Computed values

At the PET-OMat-S (machine-learned potential) level, trigonal AlGaNAs in P3m1 (uniaxial [1-100] strain of +3%) shows a cell volume per atom of 17.3 A^3/atom.